Computed values

1. TlGaPAs (space group R3m), neutral antisite As on the Ga sublattice, 28-atom cell, from the pure elements: PBEsol+D3(BJ) (remark: doubtful: it includes the strain energy of another functional's geometry) ΔE_f 1.80 eV
2. FeB-type TiSi (space group Pnma), neutral antisite Ti on the Si sublattice, 32-atom cell, Ti-rich: PET-OMat-S (machine-learned potential) ΔE_f 0.89 eV
3. Sn2S2SeTe (space group P3m1), neutral antisite Sn on the Te sublattice, under -0.75% of biaxial strain in the (0001) plane (on the ordered crystal's own axes), 24-atom cell, from the pure elements: r²SCAN+rVV10 (remark: doubtful: it includes the strain energy of another functional's geometry) ΔE_f 0.32 eV
4. wurtzite AlN (space group P63mc), neutral Al vacancy, under +1% of biaxial strain in the (0001) plane, 36-atom cell, Al-rich: PBEsol ΔE_f 9.57 eV